DFT results

At the DFT (r2SCAN) level, the planar defect with a translation vector near [0.61 -0.59 0.55] derived from the (2 3 1) anti-phase boundary of shift 1/2[1 -1 1] in RuAl with the CsCl structure (remark: it slid to another displacement vector as it relaxed) shows a largest interstitial site radius, center to nearest nucleus of 1.77 Å.